{"formula": "Au3Co2Ti3", "sg": "#123", "xc": "r²SCAN", "formation energy per atom [eV atom⁻¹]": -0.3}
{"formula": "Hg10Zn6MoO15(BO3)", "sg": "P1", "xc": "r²SCAN", "formation energy per atom [eV atom⁻¹]": -1.0}
{"formula": "WTa5Sb2", "sg": "#123", "xc": "r²SCAN", "formation energy per atom [eV atom⁻¹]": 0.0}
{"formula": "Cu3AsO4", "sg": "#8", "case": "without spin polarization", "xc": "HSE06+D3", "formation energy per atom [eV atom⁻¹]": -0.7}
{"formula": "Ga3IrNi2", "sg": "#164", "xc": "r²SCAN", "formation energy per atom [eV atom⁻¹]": -0.4}
{"formula": "normal spinel Al2MgO4", "xc": "GGA-PBEsol", "formation energy per atom [eV atom⁻¹]": -3.0, "observed": "formation enthalpy -2303.6 kJ/mol (spinel, 298 K)"}
{"formula": "Ti2Lu2O5Se2", "sg": "#160", "xc": "r²SCAN", "formation energy per atom [eV atom⁻¹]": -2.9}
{"formula": "Sc2TeSe", "sg": "#166", "xc": "r²SCAN", "formation energy per atom [eV atom⁻¹]": -1.6}
{"formula": "Mg11CdZn12O24", "sg": "Pm", "xc": "r2SCAN+rVV10", "formation energy per atom [eV atom⁻¹]": -2.2}
{"formula": "Cu13O14", "sg": "#2", "xc": "r2SCAN+U+rVV10", "formation energy per atom [eV atom⁻¹]": -0.7}
{"formula": "Cu5Ta4O12", "sg": "C2/m", "xc": "r²SCAN", "formation energy per atom [eV atom⁻¹]": -2.1}
{"formula": "Pt11Ni3", "sg": "#10", "xc": "r²SCAN", "formation energy per atom [eV atom⁻¹]": -0.1}